With DFT (r2SCAN), we obtain for hcp Ru (112̄4)[11̄00] symmetric tilt grain boundary containing Ge (solute on the Ru site 1.2 Å away from the interface plane, boundary area of 0.65 nm² per solute atom) (remark: this method missed its lab check) a solute segregation energy, referenced to a substitutional site in bulk Ru (negative values favour segregation) of -1.04 eV.